molybdenum disilicide in I4/mmm, free-standing 0.78 nm thick (001) film, 6 atomic layers thick, terminated on each side by Si 1.29 Å above the next Mo plane before relaxation, ordered top-side Cl adsorption at 9.7×10¹⁴ atoms/cm², [110] transport at 300 K
functional: r2SCAN
remark: not checked against measurements; the adsorbed atoms are so close that they probably repel and overlap
ballistic-limit G/W (chemical potential shift Δμ = -0.2 eV): 4.78 G₀/nm
ballistic-limit G/W (chemical potential shift Δμ = -0.1 eV): 4.71 G₀/nm
ballistic-limit G/W (chemical potential shift Δμ = +0.1 eV): 6.16 G₀/nm
ballistic-limit G/W (chemical potential shift Δμ = +0.2 eV): 6.45 G₀/nm

molybdenum in Im-3m, free-standing 1.78 nm thick (110) film, 8 atomic layers thick, top surface covered by an ordered hydrogen overlayer at 7.1 atoms nm⁻², T = 300 K, current ∥ [001]
functional: RPBE on rescaled r2SCAN geometries
remark: not checked against measurements
ballistic-limit G/W (chemical potential shift Δμ = -0.2 eV): 24.7 G₀/nm
ballistic-limit G/W (chemical potential shift Δμ = -0.1 eV): 25.6 G₀/nm
ballistic-limit G/W (chemical potential shift Δμ = +0.1 eV): 26.6 G₀/nm
ballistic-limit G/W (chemical potential shift Δμ = +0.2 eV): 28.4 G₀/nm

ruthenium aluminide in Pm-3m, free-standing 1.05 nm thick (110) film, 5 atomic layers thick, top surface covered by an ordered nitrogen overlayer at 7.9 atoms nm⁻², T = 300 K, current ∥ [001]
functional: RPBE on rescaled r2SCAN geometries
remark: not checked against measurements; functionals differ widely on its moments
ballistic-limit G/W (chemical potential shift Δμ = -0.2 eV): 13.9 G₀/nm
ballistic-limit G/W (chemical potential shift Δμ = -0.1 eV): 12.1 G₀/nm
ballistic-limit G/W (chemical potential shift Δμ = +0.1 eV): 11.1 G₀/nm
ballistic-limit G/W (chemical potential shift Δμ = +0.2 eV): 9.78 G₀/nm

IrAl in Pm-3m, free-standing 1.05 nm thick (100) film, 7 atomic layers, both faces Al-terminated, 300 K, current along [011]
functional: r2SCAN
remark: not checked against measurements; magnetic here, unlike the bulk, perhaps spuriously
ballistic-limit G/W (chemical potential shift Δμ = -0.2 eV): 5.36 G₀/nm
ballistic-limit G/W (chemical potential shift Δμ = -0.1 eV): 5.26 G₀/nm
ballistic-limit G/W (chemical potential shift Δμ = +0.1 eV): 6.11 G₀/nm
ballistic-limit G/W (chemical potential shift Δμ = +0.2 eV): 6.95 G₀/nm

metallic rhodium in Fm-3m, free-standing 1.76 nm thick (111) film, 8-monolayer film, J ∥ [1-21], 300 K
functional: PBEsol + non-self-consistent spin-orbit coupling on rescaled r2SCAN geometries
remark: not checked against measurements; the relaxation wasn't fully converged; functionals differ widely on its moments
ballistic-limit G/W (chemical potential shift Δμ = -0.2 eV): 44.6 G₀/nm
ballistic-limit G/W (chemical potential shift Δμ = -0.1 eV): 40.4 G₀/nm
ballistic-limit G/W (chemical potential shift Δμ = +0.1 eV): 40.6 G₀/nm
ballistic-limit G/W (chemical potential shift Δμ = +0.2 eV): 40.2 G₀/nm

WSi2 in I4/mmm, free-standing 0.45 nm thick (110) film, 2 atomic layers, 300 K, current along [1-1-1]
functional: r2SCAN
remark: not checked against measurements
G_ball/W: 4.99 G₀/nm
Sharvin conductance per unit area: 0.851 ×10¹⁵ S/m²
ballistic conductance per unit area relative to bulk: 5.58
electrical conductivity normalized to the bulk value for the same constant relaxation time: 3.45

niobium arsenide in I4_1md, free-standing 1.77 nm thick (001) film, non-symmetric slab, 12 layers of atoms, niobium-terminated upper face decorated with ordered fluorine adatoms (8.3 nm⁻²), at 300 K, current parallel to the less resistive <100> axis in the film plane
functional: PBEsol + non-self-consistent spin-orbit coupling on rescaled r2SCAN geometries
remark: not checked against measurements
ballistic-limit G/W (chemical potential shift Δμ = -0.2 eV): 10.9 G₀/nm
ballistic-limit G/W (chemical potential shift Δμ = -0.1 eV): 9.80 G₀/nm
ballistic-limit G/W (chemical potential shift Δμ = +0.1 eV): 5.63 G₀/nm
ballistic-limit G/W (chemical potential shift Δμ = +0.2 eV): 4.37 G₀/nm

elemental silver in Fm-3m, free-standing 0.24 nm thick (111) film, thickness 1 ML, temperature 300 K, current direction [10-1]
functional: RPBE on rescaled r2SCAN geometries
remark: not checked against measurements
G_ball/W: 2.94 G₀/nm
Sharvin conductance per unit area: 0.938 ×10¹⁵ S/m²
ballistic conductance per unit area relative to bulk: 1.08
electrical conductivity normalized to the bulk value for the same constant relaxation time: 1.13